DFT results

| Crystal | System | Functional | Remark | Result |
|---|---|---|---|---|
| orthorhombic Hf0.5Zr0.5O2 between TiN(111) electrodes | Ti atom (bonded to 5 N at 2.05 to 2.16 Å and 1 O at 2.18 Å; bonded to the added O; 2.4 Å into the electrode from the electrode's outer plane that the polarization points towards) at O on N's site (1.2 Å into the electrode from the electrode's outer plane that the polarization points towards) in a stack | LAK ΔSCF on r2SCAN geometries | atoms' shifts narrowly missed their lab check; one small model of the interface; the stack's own moments are left out | Ti 2p3/2 BE (vs. E_F, calibrated to one measured line) 455.11 eV; Ti 2p core-level shift (CLS) referenced to the mean binding energy within the electrode in the absence of the defect 0.12 eV |
| a bilayer of MoSiGeN4 (N-Si-N-Mo-N-Ge-N from the bottom) on MoSi2N4 in AbBcBbA AcCbCcA stacking | sites lettered from the bottom, anions in capitals, strained to a common lattice | rev-vdW-DF2 | not checked against measurements | energy relative to AbBcBbA BaAcAaB stacking 78.39 meV per unit cell; van der Waals gap (distance between facing atomic planes) 3.475 Å; ΔV (top vacuum − bottom vacuum) -572.5 mV |